rev-vdW-DF2 predicts that CF3C(O)O on the (211) surface of iridium has a net Bader charge on the adsorbate of -0.55 e, a work function change on adsorption (one adsorbate per 1.09 nm²) of 0.21 eV and a highest harmonic wavenumber of the adsorbate of 1521 cm-1.
DFT-PBEsol predicts that a 6-atom Mo cluster on bare GaN(10-10) (unreacted with the surface) (remark: the same calculation in r2SCAN+rVV10 missed its lab check; a larger cell may hold a lower, longer shape; the program warned about an electronic state; the flat form isn't level) has an energy of the heaped or upright form less the flat-lying form of 0.30 eV.
RPBE//rev-vdW-DF2 gives the reaction Mo(N(CH3)2)* → Mo(CH3NCH2)* + H* on Si-terminated hexagonal MoSi2(10-11) (remark: the surface itself rearranges; the barrier may be too low, as DFT didn't follow the whole path) an activation barrier from the adsorbed reactant of 0.99 eV.
LAK on r2SCAN geometries gives an O atom (bonded to 2 In and 2 Zn at 1.98 to 2.16 Å) in amorphous InGaZnO4 with a low mass density of 4.75 g cm⁻³ (defect-free quenched configuration #6) (remark: such values missed their lab check; a learned potential made the glass) a quadrupole coupling C_Q of ¹⁷O of 1.95 MHz.
(RPA+rSE)@PBEsol//r2SCAN+rVV10 predicts that the reaction HCl(g) → HCl(surface, split or whole) on initially bare bixbyite In2O3(111), after adsorbing 5.1 HCl per nm² (1.78 nm² cell) (remark: not checked against measurements; a rebuilt layer, which a real surface needn't reach) has a mean reaction energy (from zero up to this coverage) of -1.61 eV.
RPBE ΔSCF on r2SCAN+rVV10 geometries predicts that a surface O atom (bonded to 3 Mo, and to Ti of the adsorbate; 0.1 Å above the adsorbate-free surface's top heavy atom) beside reacted TiCl4 (split into Cl2Ti (on Mo and O) and 2 × Cl (on Mo)) on Mo(110)-(2×1) with 0.5 ML of O in threefold hollow sites (areal coverage of 0.89 per square nanometer) (remark: its lab check passed, but had no case like this; other products may be lower) has a core-level O 1s binding energy (from the Fermi level, calibrated to one measured line) of 531.03 eV.
rev-vdW-DF2 predicts that the band of the Hf-O stretch of OH bonded to Hf (the 3rd highest in wavenumber of 3 such; 2 modes per cell) at the reacting site before the step Hf-O-H* + HfCl4 → Hf-O-HfCl3* + HCl (earlier: HfCl4 binds at O-H and loses Cl as HCl, then H2O replaces the grafted group's Cl with OH, releasing HCl (three times)) on α-cristobalite SiO2(101) with 4.9 single silanols per nm² (1.6 nm² cell) (remark: such values missed their lab check in r2SCAN+rVV10) has a harmonic wavenumber (intensity-weighted mean) of 531 cm-1.
r2SCAN with HSE06 band edges gives an As-for-Al substitution in Al3 N4 Y1 (Cm) (ordered alloy, Wyckoff position 2a, neighbors: 4 N, mean distance 1.96 Å, optimal growth conditions for incorporation on this site, element-referenced chemical potentials As: -0.75 eV, Al: -2.23 eV) (remark: the host itself is unstable; the chemical potentials are unsure; not checked against measurements) a formation energy with Fermi level at valence band top (charge +2) of -1.01 eV, a formation energy with Fermi level at valence band top (charge +1) of 1.14 eV, a formation energy with Fermi level at valence band top (charge 0) of 2.75 eV, a formation energy with Fermi level at valence band top (charge -1) of 5.98 eV, a formation energy with Fermi level at valence band top (charge -2) of 8.56 eV and a formation energy with Fermi level at valence band top (charge -3) of 12.10 eV.